Calculated properties

Compound & Symmetry & System & Functional & Remark & ΔE relative to the Fmm2 configuration [meV atom⁻¹] \\
\hline
monoclinic Na3PS2Se2 & P2_1, #4 & - & LAK & doubtful: it includes the strain energy of another functional's geometry & 8.019 \\
Tl2Ga2SeTe3 & Cmmm & - & PBEsol & - & -0.529 \\
In2Al2As3P & Amm2 & - & HSEsol & doubtful: it includes the strain energy of another functional's geometry & 2.779 \\
orthorhombic Nb2WCrN4 & Amm2, #38 & - & PET-OMat-S (machine-learned potential) & - & -1.461 \\
hexagonal ordered Ta0.25Nb0.75N & P-6m2, #187 & - & MACE-MPA-0 (machine-learned potential) & - & 0.420 \\
Na4Mg2SeS3 & Pmm2 & - & LAK & doubtful: it includes the strain energy of another functional's geometry & 1.303 \\
monoclinic Ga2Al2Sb3As & Pm, #6 & - & PBE & - & -0.430 \\
orthorhombic Mg6As2BiSb & Aem2, #39 & - & PBEsol & doubtful: it includes the strain energy of another functional's geometry & -14.69 \\
tetragonal Li3PS2Se2 & P-42m, #111 & Cmm2 order with 57% unlike pairs & r2SCAN+SOC & doubtful: it includes the strain energy of another functional's geometry & -20.76 \\
hexagonal Nb4CN3 & P-6m2, #187 & - & MACE-MPA-0 (machine-learned potential) & - & -16.49 \\
hexagonal Nb4C3N & P-6m2, #187 & - & PET-OMat-S (machine-learned potential) & - & -0.606 \\
monoclinic Ga2Al2SbPAs2 & C2, #5 & - & PET-OMat-S (machine-learned potential) & - & 8.510 \\